DD-RSH-CAM predicts that cubic Cs2NaGaH6 in Fm-3m, No. 225 has a calculated smallest direct gap of 3.660 eV.

r²SCAN predicts that tetragonal Hf2ZnCd in P4/mmm, No. 123 (remark: doubtful: the average over energy may be far from the value at the Fermi level itself, and can even change the other way) has a density of states within about 0.2 eV of the Fermi level of 0.750 states/eV per atom.

HSE gives orthorhombic MoC in Cmcm, No. 63 a lowest optical phonon at the zone centre (negative if imaginary) of 134.4 cm⁻¹.

HSE predicts that orthorhombic Sc3GeSe2 in Immm, No. 71 has a density of states within about 0.2 eV of the Fermi level of 0.254 states/eV per atom, a shear modulus (Hill average) of 57.66 GPa, a Young's modulus (Hill average) of 141.2 GPa, a Poisson's ratio (Hill average) of 0.224, a longitudinal speed of sound in a polycrystal of 5.732 km/s and a transverse speed of sound in a polycrystal of 3.419 km/s.